First-principles data

compound	symmetry	theory	calculated electronic band gap [eV]
Pd3Se2	R32	DFT-r2SCAN	0.00
Al2ZnSrS5	No. 4	DFT-r2SCAN	3.67
Al2MgSiO6	No. 166	DFT-r2SCAN	5.84
Zr2PNO5F6	I41md	DFT-r2SCAN	1.39